Crystal	Space group	Case	Functional	Result
GaAl2P3	I-4m2	-1.2% uniaxial strain along [001]	GFN1-xTB (tight binding)	energy relative to the unstrained structure 0.638 meV per atom; axial stress under uniaxial loading (tensile positive) -0.777 GPa
GaAl2PAs2	I-4m2	+2% uniaxial strain along [001], other dimensions held	PET-MAD-S 1.6 (machine-learned potential)	energy relative to the unstrained structure 2.907 meV per atom; axial stress under uniaxial loading (tensile positive) 2.104 GPa
PtNi3	R-3m	+4.5% shear strain between [1-100] and [0001]	PET-OMat-S (machine-learned potential)	energy relative to the unstrained structure 6.752 meV per atom; shear stress 4.019 GPa
orthorhombic BaSi2	-	+1.5% uniaxial strain along [001], other dimensions held	DFT-r2SCAN	energy relative to the unstrained structure 1.250 meV per atom; axial stress under uniaxial loading (tensile positive) 0.881 GPa
Ag2InBS4	I-4	+2% biaxial strain in the (001) plane	DFT-PBEsol	energy relative to the unstrained structure 3.304 meV per atom; mean in-plane stress (negative in compression) 1.328 GPa
ordered AlAs0.6Sb0.4	Imm2	+3% biaxial strain in the (001) plane	DFT-PBEsol	energy relative to the unstrained structure 12.41 meV per atom; mean in-plane stress (negative in compression) 2.556 GPa
ordered Mg0.5Cd0.5Te	P-4m2	+2.4% biaxial strain in the (001) plane, other dimensions held	DFT-PBEsol	energy relative to the unstrained structure 9.442 meV per atom; mean in-plane stress (negative in compression) 1.812 GPa
ScRhZn4	F-43m	-1.2% uniaxial strain along [001]	SevenNet-0 (machine-learned potential)	energy relative to the unstrained structure 0.185 meV per atom; axial stress under uniaxial loading (tensile positive) -0.316 GPa
Pb2Sn2SeTe3	R3m	+1% biaxial strain in the (0001) plane	DFT-PBEsol	energy relative to the unstrained structure 1.274 meV per atom; mean in-plane stress (negative in compression) 0.657 GPa
SrSiO3	Pm-3m	-2.4% uniaxial strain along [110], other dimensions held	rigid-ion Morse (force field)	energy relative to the unstrained structure 8.368 meV per atom; axial stress under uniaxial loading (tensile positive) -11.01 GPa
Mg2Cd3S4Se	R3m	+1.5% biaxial strain in the (10-10) plane	MACE-MPA-0 (machine-learned potential)	energy relative to the unstrained structure 2.520 meV per atom; mean in-plane stress (negative in compression) 1.049 GPa
ZnPbF6	R-3	+3% uniaxial strain along [1-100]	DFT-PBEsol	energy relative to the unstrained structure 0.992 meV per atom; axial stress under uniaxial loading (tensile positive) 0.737 GPa